Calculated properties

monoclinic ZrO₂, defect pair of interstitial hydrogen and a nitrogen-on-oxygen substitution (Hᵢ–N(O)), charge -1, spin 1/2, on the O site with 3 Zr at a mean 2.09 Å, about C1 symmetry, nucleus: Zr with 6 O at 2.13 to 2.28 Å, 1 N at 2.17 Å and 1 H at 2.41 Å, with the most spin by DFT-HSE06 (remark: hardly checked against measurements for such a metal; this charge is never the stable one; much of the isotropic part may be the PAW potential's error; the isotropic part is numerically unsure by about 3 MHz; the orbital term is left out, and may be large; the isotropic part lacks core polarization) => ⁹¹Zr hyperfine interaction tensor eigenvalue closest to zero 35.3 MHz, ⁹¹Zr hyperfine interaction tensor eigenvalue of second-largest magnitude 55.7 MHz, zirconium-91 principal hyperfine coupling (largest in magnitude) 69.0 MHz